According to r2SCAN+rVV10, monoclinic C10H12As2Cl4O2S2 [P2_1/c] has an O quadrupolar coupling constant CQ (absolute value) of 10.5 MHz, a highest nuclear quadrupole resonance frequency of oxygen of 2.87 MHz, an EFG Vzz (S) of -21.1 ×10²¹ V/m², a sulfur electric field gradient (EFG) asymmetry parameter of 0.63, a S quadrupolar coupling constant CQ (absolute value) of 35.5 MHz and a highest nuclear quadrupole resonance frequency of sulfur of 18.9 MHz. At the r²SCAN level, La3Pd2Zn2Si4 [Immm] shows a Zn quadrupolar coupling constant CQ (absolute value) of 9.65 MHz and a highest nuclear quadrupole resonance frequency of zinc of 2.89 MHz. At the r²SCAN level, Ti2InSb3 [P-4m2] shows an In quadrupolar coupling constant CQ (absolute value) of 157 MHz and a highest nuclear quadrupole resonance frequency of indium of 26.2 MHz. According to r²SCAN, Mn2ZnGa [I4/mmm] has a Zn quadrupolar coupling constant CQ (absolute value) of 8.80 MHz, a highest nuclear quadrupole resonance frequency of zinc of 2.64 MHz, an EFG Vzz (Ga) of -3.49 ×10²¹ V/m², a gallium electric field gradient (EFG) asymmetry parameter of 0.00, a Ga quadrupolar coupling constant CQ (absolute value) of 14.4 MHz and a highest nuclear quadrupole resonance frequency of gallium of 7.21 MHz. According to r2SCAN+rVV10, monoclinic LiBr·2H2O [P2_1/c] has a Br quadrupolar coupling constant CQ (absolute value) of 12.7 MHz and a highest nuclear quadrupole resonance frequency of bromine of 6.75 MHz. According to r²SCAN, monoclinic Mg8Ga2Ge [C2/m] has a Ge quadrupolar coupling constant CQ (absolute value) of 20.9 MHz and a highest nuclear quadrupole resonance frequency of germanium of 3.29 MHz. According to r²SCAN, tetragonal La2MgRh4Si3 [P-4m2] has a Mg quadrupolar coupling constant CQ (absolute value) of 2.85 MHz and a highest nuclear quadrupole resonance frequency of magnesium of 0.856 MHz. At the r²SCAN level, monoclinic MoCrAs3 [C2/m] shows a Cr quadrupolar coupling constant CQ (absolute value) of 12.8 MHz and a highest nuclear quadrupole resonance frequency of chromium of 6.52 MHz. At the r²SCAN level, ZnInRhO4 [Imma] shows an In quadrupolar coupling constant CQ (absolute value) of 70.6 MHz, a highest nuclear quadrupole resonance frequency of indium of 11.3 MHz, an EFG Vzz (Rh) of -2.59 ×10²¹ V/m² and a rhodium electric field gradient (EFG) asymmetry parameter of 0.49. According to r²SCAN, Zr5Co2Bi2 [Cmce] has a Bi quadrupolar coupling constant CQ (absolute value) of 219 MHz and a highest nuclear quadrupole resonance frequency of bismuth of 35.3 MHz. At the r²SCAN level, rhombohedral InZrSeS [R3m] shows a Zr quadrupolar coupling constant CQ (absolute value) of 10.3 MHz, a highest nuclear quadrupole resonance frequency of zirconium of 3.08 MHz, an EFG Vzz (Se) of 3.81 ×10²¹ V/m², a selenium electric field gradient (EFG) asymmetry parameter of 0.00, an EFG Vzz (S) of 1.94 ×10²¹ V/m² and a sulfur electric field gradient (EFG) asymmetry parameter of 0.00. At the r2SCAN+rVV10 level, Cs2Ba2US6 [C2/m] shows a Ba quadrupolar coupling constant CQ (absolute value) of 46.5 MHz, a highest nuclear quadrupole resonance frequency of barium of 23.7 MHz, an EFG Vzz (U) of 4.51 ×10²¹ V/m² and a uranium electric field gradient (EFG) asymmetry parameter of 0.01. At the r²SCAN level, tetragonal YScInGa [P4mm] shows a Ga quadrupolar coupling constant CQ (absolute value) of 0.301 MHz and a highest nuclear quadrupole resonance frequency of gallium of 0.151 MHz. According to r²SCAN, rhombohedral DyCu3S3 [R-3] has a S quadrupolar coupling constant CQ (absolute value) of 1.44 MHz and a highest nuclear quadrupole resonance frequency of sulfur of 0.740 MHz. According to r2SCAN+U+rVV10, monoclinic RbNaFe2Br8 [C2/m] has a Na quadrupolar coupling constant CQ (absolute value) of 0.514 MHz, a highest nuclear quadrupole resonance frequency of sodium of 0.257 MHz, an EFG Vzz (Fe) of -1.78 ×10²¹ V/m² and an iron electric field gradient (EFG) asymmetry parameter of 0.03. At the r2SCAN+rVV10 level, triclinic C34H30N2NiO12 [P-1] shows a Ni quadrupolar coupling constant CQ (absolute value) of 17.8 MHz and a highest nuclear quadrupole resonance frequency of nickel of 8.95 MHz.